DFT results

TASK predicts that interstitial H near the a-Al2O3/a-InGaZnO4 interface (amorphous Al2O3 layer, 5.2 Å away from interface 2, bonded to 1 oxygen when the charge is +1 and to 3 aluminum when it is -1) (remark: one site in one model; shallow levels aren't counted) has a stable charge q between the valence and conduction band edges of a-InGaZnO4 of 1 e.
r2SCAN meta-GGA predicts that an O vacancy with added Cl near the interface of amorphous SiO2 on amorphous InGaZnO4 (6.4 Å into the amorphous InGaZnO4 from interface 1) (remark: one site in one model; shallow levels aren't counted) has a stable charge q between the valence and conduction band edges of a-InGaZnO4 of 1 e.
r2SCAN meta-GGA predicts that interstitial H near the a-HfO2/a-InGaZnO4 interface (depth of 5.4 Å in amorphous InGaZnO4 from interface 2, 1 O neighbor(s) in charge state +1, 1 O neighbor(s) in charge state -1) (remark: one site in one model; shallow levels aren't counted; its depth differs with its charge) has a stable charge q between the valence and conduction band edges of a-InGaZnO4 of 1 e.